Computed values

AlMe2Cl adsorbed on fluorinated hexagonal La2O3(0001), with 15.0 F per nm² (coverage 0.83 per nm², intact) was studied in r2SCAN+rVV10 (remark: one of several forms of this termination; the surface is metastable, as it has a lower form), where its shortest bond from adsorbate Cl to surface La equals 2.93 angstrom, its shortest bond from adsorbate Al to surface F equals 1.84 angstrom, its largest change in Al-Cl bond length on adsorption equals 0.124 angstrom and its largest change in Al-C bond length on adsorption equals 0.014 angstrom.